Computed values

Crystal, Case, Method, Result
aluminum nitride (AlN), "Hf_{Al}–Hᵢ center, charge 0, Cs symmetry", RPBE at r²SCAN's lattice, ⟨d(H–Al)⟩ over 2 Al neighbors of the defect H 1.815 Å
θ-aluminum oxide, "Hf_{Al}–Hᵢ center, charge 0, Cs symmetry", HSE06 at r²SCAN's lattice, mean H–Al distance over 2 neighbors of the defect H atom in a 100-site cell with one k-point 1.787 Å